First-principles data

Within MS-B86bl, CoIr3 (space group Pm-3m) is found to have a mean atomic volume of 13 Å3/atom.